Calculated properties

With HSE06, we obtain for NbWC2 (space group Imm2) (remark: doubtful: it includes the strain energy of another functional's geometry) an enthalpy of mixing ΔH_mix from the P-6m2 end members WC and NbC of 21.84 meV per atom.
Calculations on NbW3C4 (space group Fmm2) with BEEF-vdW (remark: doubtful: it includes the strain energy of another functional's geometry) yield an enthalpy of mixing ΔH_mix from the P-6m2 end members WC and NbC of 3.911 meV per atom.